First-principles data

With scalar-relativistic r2SCAN, we obtain for a free pair of neutral iron and technetium atoms (lowest electronic state found, classical scattering, repulsive part of the potential, Tc projectile on a stationary Fe target, lab-frame energy) (remark: not checked against measurements) a nuclear stopping cross section at 275 eV of 452 eV Å², a nuclear stopping cross section at 826 eV of 892 eV Å², a nuclear stopping cross section at 2753 eV of 1730 eV Å² and a nuclear stopping cross section at 8260 eV of 2760 eV Å².

With LAK on r2SCAN geometries, we obtain for an O atom (bonded to 2 In and 1 Ga; 3.66 Å from the defect) at an O vacancy holding two H (charge +2; as one H on metal and a hydroxyl; the missing O was bonded to 2 Ga and 1 Zn; nearest metals Ga at 1.9 Å, Ga at 1.9 Å, Zn at 2.6 Å, In at 3.6 Å and Ga at 3.8 Å) in InGaZnO4 in a low-density amorphous state at 5.24 g/cm³ (remark: such values missed their lab check; a learned potential made the glass) a ¹⁷O quadrupole coupling constant (C_Q) of 5.02 MHz.

Calculations on surface decomposition of CHNH* to CNH* + H* on the Si termination of NbSi2(10-12) with optB88-vdW//rev-vdW-DF2 (remark: not checked against measurements) yield a surface reaction energy ΔE, each adsorbate in its own cell of -0.13 eV.

Calculations on SiMe3(NMe2) adsorbed on Si(100)-(2×1), with one H on each dimer atom (molecular adsorbate, areal density 0.85 nm⁻²) with r2SCAN+rVV10 yield an adsorbate net charge from Bader analysis of 0.02 e and a VL shift upon adsorption of -0.19 eV.

Calculations on an isolated pair of neutral N and Cs atoms (lowest electronic state found, spin-unrestricted) with scalar-relativistic r2SCAN yield a number of excess majority-spin electrons at a distance of 0.5 Å of 0.00, a number of excess majority-spin electrons at a distance of 0.7 Å of 0.00, a number of excess majority-spin electrons at a distance of 0.8 Å of 0.00, a number of excess majority-spin electrons at a distance of 0.9 Å of 0.00, a number of excess majority-spin electrons at a distance of 1 Å of 0.00 and a number of excess majority-spin electrons at a distance of 1.1 Å of 0.00.

With r2SCAN+rVV10, we obtain for a single Mo atom adsorbed on monolayer 1T-HfS2 (remark: this method missed its lab check on barriers; assumes that the spin changes freely along the path) an activation energy for adatom hopping along the easiest direction of 1.396 eV.

Calculations on the gas-phase ion-pair formation e⁻ + GaCl2(NMe3) → GaCl2⁻ + NMe3⁺ + e⁻ with B2GP-PLYP-D3(BJ)//ωB97X-D3(BJ) (remark: not checked against measurements) yield a thermodynamic threshold energy at 0 K of 5.97 eV.

Calculations on B migration by the interstitial mechanism in zinc-blende InP (F-43m) (path: the lowest for long-range travel, charge +1) with r²SCAN (remark: a rival form or path lies close; this method missed its lab check) yield an activation energy for migration under hydrostatic strain, volume change -1.5% of 0.699 eV, an activation energy for migration under hydrostatic strain, volume change +1.5% of 0.825 eV, an Em at -2% biaxial (001) in-plane strain, most favourable orientation of 0.633 eV, an Em at +2% biaxial (001) in-plane strain, most favourable orientation of 0.812 eV, an activation energy for migration in the most favorable orientation, uniaxially stressed along [110] to -1% strain of 0.731 eV and an activation energy for migration in the most favorable orientation, uniaxially stressed along [110] to +1% strain of 0.788 eV.

With GGA-PBEsol, we obtain for atomic chlorine adsorbed on the (111) surface of Ag (Fm-3m) (unreconstructed (557) vicinal, 14.1 Å wide terraces bounded by close-packed A steps (square microfacets), Cl in mid-terrace hcp hollows with 3 bonds to terrace Ag, adsorbates 8.6 Å apart parallel to the steps) a perpendicular distance d⊥ above the bulk-terminated terrace of 1.99 Å and a nearest Cl–Ag separation of 2.60 Å.

With r2SCAN + T-matrix, we obtain for Cr on B's site in zinc-blende BP (F-43m) (charge +1, 2 unpaired electrons) (remark: not checked against measurements; leaves out scattering by the defect's spin or reorientation) a phonon-scattering resonance frequency f_res of 4.1 THz.

Calculations on the reaction AsH3(g) → AsH2* + H* (dissociative adsorption; AsH2 goes to the Ga atom and H to the As atom) at two bonded surface atoms (bare Ga and bare As) on clean GaAs(110) (1.35 nm² cell) with rev-vdW-DF2//r2SCAN+rVV10 (remark: not checked against measurements) yield a precursor-state adsorption energy before reaction (negative = bound) of -0.50 eV and a reaction energy from separated reactants to product of -0.57 eV.

Calculations on an added hydrogen atom in amorphous TaN (in one cell, at the highest saddle of the easiest endless path, with nearby atoms N 1.31, Ta 1.90, Ta 2.38 Å away, without zero-point energy) with r²SCAN (remark: not checked against measurements; for H in metallic glasses such barriers are mostly above the measured ones; a learned potential made the glass) yield an activation energy for permeation per atom relative to H2 gas of 1.27 eV and a diffusion activation energy of 1.83 eV.

Calculations on an adlayer of CH3O on Ni/Si-terminated NiSi(111) (1.16 nm² cell) with optB88-vdW//rev-vdW-DF2 (remark: not checked against measurements; the surface itself rearranges; at best metastable in rev-vdW-DF2; may be far too high, as forms that rebuild the surface were set aside) yield an average formation energy per adsorbate at a coverage of 12.1 nm⁻², relative to gas-phase CH4, H2O and H2 of 0.74 eV.

With r2SCAN+rVV10, we obtain for the reaction Hf(NMe2)4 → Hf(NMe2)3* + NMe2* (Hf(NMe2)4 = tetrakis(dimethylamido)hafnium) at a full inhibitor layer of methanethiol (bound by MeSH → CH3S* + ½ H2; 6.1 per nm²) on bare (111) face of copper (1.48 nm² supercell) (remark: a surface atom is drawn up, over an unknown barrier; an unconfirmed saddle) a d(Hf–N) of the reacting pair at the TS of 3.35 Å and a d(N–Cu) of the reacting pair at the TS of 2.02 Å.

With HSE06 on r2SCAN geometries, we obtain for an H atom (neighbours Zn at 1.60 Å (which has 3 O), Zn at 1.73 Å (4 O); nearest O at 2.62 and 2.72 Å) at interstitial H (charge -1; as H on metal; nearest metals Zn at 1.6 Å, Zn at 1.7 Å, Zn at 2.9 Å, Ga at 3.2 Å and In at 3.5 Å) in In-Ga-Zn oxide (amorphous, 1:1:4 metal atomic ratio) (remark: such values missed their lab check, which had only other elements; a learned potential made the glass; usually not the lowest form at this charge; includes a lasting rearrangement of the glass) a ²H quadrupolar coupling constant (C_Q) of 0.062 MHz and a ηQ of 0.56.

Calculations on the reaction SiH2OC(CH3)(CHC(CH3)(O))* → SiHOC(CH3)(CHC(CH3)(O))* + H* on Rh(211) with harmonic transition-state theory on rev-vdW-DF2 (remark: this method missed its lab check on barriers; a bond is so stretched that an adsorbate may be little more than its pieces) yield a log10 of the reverse reaction rate per site in s⁻¹ at unit coverages and 300 °C of 6.9.